DFT results

ordered Ba₀.₇₅Sr₀.₂₅Te (Pm-3m) | PBE (remark: doubtful: it includes the strain energy of another functional's geometry) | enthalpy of mixing ΔH_mix from the Fm-3m end members BaTe and SrTe 19.07 meV per atom